First-principles data

DFT-PBEsol gives the (100) face of RuCuAl4 in I422 (5.9 Å film) a work function Φ of 4.27 eV.